Computed values

When SrAuGa6 in P4/mmm, #123 is calculated with r²SCAN, the CIELAB lightness L* is 80, the a* value is -1, the CIELAB b* is -3 and the CIE 1976 a,b chroma is 3.